Simulation summary

With r²SCAN+rVV10, we obtain for the band of the Si-N stretch of NH bonded to Hf and Si (one mode per cell) at the reacting site after the step N-H* + HfCl4 → N-HfCl3* + HCl on dimerized Si(100)-(2×1) slab with one Si–NH2 and one Si–H bond per dimer (all Si–NH2 on the same side of the row) (1.2 nm² cell) (remark: not checked against measurements; this method's intensities are noisy on Si and Ge, and weak ones by twofold or more; the product may have lower forms) an infrared band strength per cell for out-of-plane polarisation of 53 km/mol. Calculations on the band of the bend of CH bonded to two C (mixed with the rock of CH3 bonded to O; the 2nd highest in wavenumber of 7 such; 2 modes per cell) at the reacting site after the step O-H* + SiPh(OMe)3 → O-SiPh(OMe)2* + MeOH on OH-terminated α-cristobalite SiO2(101) with 4.9 single Si-OH groups per nm² (1.6 nm² cell) with rev-vdW-DF2 (remark: not checked against measurements; the product may have lower forms) yield an infrared band strength per cell for out-of-plane polarisation of 0.4 km/mol.